Crystal; Space group; Functional; Permittivity at 633 nm (ε1); Permittivity at 633 nm (ε2)
Al4CoY; Cmcm, #63; r2SCAN; 1.4; 20
AgSc2Zn3; Pmm2, #25; r2SCAN; -8.2; 11
CuSnY; P63/mmc, #194; r2SCAN; -5.1; 15
As3Au3Ba; Pm-3n, #223; r²SCAN+rVV10; 4.1; 25
C3N2Zr5; R-3m, #166; r2SCAN; 1.1; 4.4
LaPdSi2; Cmcm, #63; r2SCAN; -1.1; 16
MoRuV2; P4/mmm, #123; r2SCAN; -2.7; 36
Y3Ir2Si3; Cmcm; r2SCAN; 4.9; 15